DFT results

We ran ωB97M-V/SMD//B3LYP-D4 with no outer waters on the aqueous conversion of [Ni(C2H3O3)(H2O)4]⁺ (octahedral, triplet, ligand bound by 1 alcohol OH and 1 carboxyl O, protonated at coordinated alcohol O) to [Ni(C2H3O3)(H2O)5]⁺ (octahedral, triplet, ligand bound by 1 carboxyl O, protonated at alcohol O) (balanced by liquid water; ligand, in any protonation state: glycolate) (remark: not checked against measurements) and found that its standard Gibbs energy change at 25 °C is 2.5 kJ/mol.

We ran PBE0-D3(BJ)/SMD//B3LYP-D4 with no outer waters on the aqueous conversion of [Fe(C2H3N3)(H2O)5]³⁺ (octahedral, sextet, ligand bound by 1 ring N, protonated at ring N) to [Fe(C2H4N3)(OH)(H2O)4]³⁺ (octahedral, sextet, ligand bound by 1 ring N, protonated at ring N ×2) (balanced by liquid water; ligand, in any protonation state: 1,2,4-triazole) (remark: not checked against measurements) and found that its standard Gibbs energy change at 25 °C is 10.8 kJ/mol.